Simulation summary

At the GGA-PBE level, Mg5S4Se (R3m) shows a volume of 23.8 Å^3/atom.